DFT results

Calculations on the thorium uranium phosphide ThUP2 [#166] with GGA-PBE yield a V/N of 23 Å³/atom.
Calculations on the chromium titanium molybdenum oxide CrTi2MoO8 [#44] with GGA-PBE yield a V/N of 11 Å³/atom.